{"compound": "Hf2V3Co", "space_group": "R-3m", "system": "(10-17) surface, no spin", "method": "DFT-r2SCAN", "surface energy [J/m2]": 2.84}
{"compound": "InAlN₂", "space_group": "Pna2₁", "method": "DD-RSH-CAM with spin-orbit coupling", "theoretical band gap [eV]": 3.18, "measured": "Al0.5In0.5N (alloy, wurtzite, P63mc): optical gap = 2.56 eV (film, sputtered on sapphire, degenerate n-type 10^20-10^21 cm-3, Burstein-Moss shifted)"}
{"compound": "Yb3B5O12", "space_group": "Pmna", "method": "DFT-r2SCAN", "bulk modulus [GPa]": 204}
{"compound": "ZrTiPd", "space_group": "Amm2", "system": "(011) surface", "method": "DFT-r2SCAN", "surface energy [J/m2]": 1.79}
{"compound": "Na2TlSb", "space_group": "Fm-3m", "method": "r2SCAN+rVV10", "volume [Å³/atom]": 26.2}
{"compound": "orthorhombic InS", "method": "the study of doping limits (r2SCAN+rVV10, against HSE06's band edges)", "n-type doping limit below the conduction-band bottom [eV]": -0.29, "p-type doping limit above the valence-band top [eV]": 0.09}
{"compound": "YCuGa", "space_group": "Pnma", "method": "DFT-r2SCAN", "volume [Å³/atom]": 18.8}
{"compound": "K₂Zn₃O₄", "space_group": "C2/c", "method": "DFT-r2SCAN", "volume [Å³/atom]": 14.5}
{"compound": "V3MoO6", "space_group": "R3", "system": "neutral V vacancy, V-rich", "method": "r2SCAN+U", "defect formation energy [eV]": 3.76}
{"compound": "LaPdSn₂", "space_group": "Cmcm", "system": "neutral La vacancy", "method": "DFT-r2SCAN", "change of the net moment by a vacancy [μB]": 0.00}
{"compound": "LaCuI", "space_group": "C2/m", "system": "orbitals: Cu I La", "method": "r2SCAN+rVV10", "depth of a free layer's highest filled level below the vacuum's [eV]": 4.37, "step in the vacuum level across a free layer [eV]": 0.00, "theoretical excess of a free layer's band gap over the crystal's [eV]": 0.00, "net moment of a free layer [μB per nm²]": 0, "exfoliation energy [meV/Å²]": 14.1}
{"compound": "Bi2Ge2Te5", "space_group": "P3m1", "system": "no spin", "method": "r2SCAN+D4", "density [g/cm³]": 7.08, "measured": "Bi2Ge2Te5 (trigonal, P-3m1): density = 7.17 g/cm³ (293 K, calculated from lattice parameters)"}
{"compound": "TiVB4", "space_group": "P6/mmm", "system": "(10-13) surface", "method": "DFT-r2SCAN", "surface energy [J/m2]": 3.12}
{"compound": "Bi₃Cd₅O₁₂(404̄1) surface", "space_group": "R3̄", "method": "DFT-r2SCAN", "surface energy [J/m2]": 0.72}
{"compound": "AgAlGeSe₄", "space_group": "I4̄", "system": "As substituting for Se", "method": "the study of a defect (r2SCAN+rVV10, against HSE06's band edges)", "defect's formation energy in mid-gap, under the growth that favours it [eV]": 1.22}
{"compound": "CaTi₂O₅", "space_group": "Pmmn", "method": "DFT-HSE06", "theoretical least direct gap [eV]": 4.91, "density [g/cm³]": 3.44, "energy above competing phases [meV/atom]": 11}
{"compound": "Ba8Zr3Sb4O24", "space_group": "P-3m1", "system": "carriers: electrons", "method": "HSE06 with spin-orbit coupling where it matters, over all directions", "mean electron mass [m_e]": 0.78}
{"compound": "TaSi", "space_group": "Cmcm", "method": "DFT-r2SCAN", "energy of the cheapest swap of two unlike atoms [eV]": 3.45}
{"compound": "Be₂GeSiN₄", "space_group": "I4̄", "system": "Tl substituting for Ge", "method": "r2SCAN, against HSE06's band edges", "defect's acceptor level, above the valence-band top [eV]": 1.22, "defect's deepest level, from the nearer band edge [eV]": 1.22}
{"compound": "ScGaO₃(112̄0) surface", "space_group": "P6₃cm", "method": "band alignment in G0W0 (on r2SCAN's bands)", "ionisation energy by G0W0 [eV]": 8.03, "electron affinity by G0W0 at the most stable face [eV]": 2.46}
{"compound": "Ga₂SbP", "space_group": "I4̄2d", "method": "r2SCANh", "energy of formation [eV/atom]": -0.37}
{"compound": "Tl₂CdGeSe₄", "space_group": "I4̄2m", "method": "r2SCAN+rVV10", "volume [Å³/atom]": 26.9}
{"compound": "Gd₃BiO₃", "space_group": "C2/m", "method": "DFT-r2SCAN", "bulk modulus [GPa]": 98}
{"compound": "BiAl₇Si₁₆O₄₂(O₂)₃", "space_group": "P1", "method": "a fit to the RPA's screening (on r2SCAN's bands)", "inverse range of the screening [Å⁻¹]": 1.38}